gaseous MgCp(OtBu)⁻, doublet, anion of: (tert-butoxo)(cyclopentadienyl)magnesium by ωB97X-D3(BJ) (remark: the ion is at best metastable) -> Hirshfeld charge of the magnesium atom 0.13 e, Hirshfeld charge of the cyclopentadienyl ligand -0.58 e, net charge on the t-BuO group from Hirshfeld population analysis -0.55 e, Mg Hirshfeld spin population 0.77, total Hirshfeld spin population of the C5H5 fragment 0.17, Hirshfeld spin population on the tert-butoxide ligand 0.06